DFT results

Compound; Symmetry; System; Functional; Remark; Surface energy per unit area [J/m^2]
NiCu₃(112̄0) surface; R3̄m; film thickness 7.4 Å; PBE; doubtful: it includes the strain energy of another functional's geometry; 2.16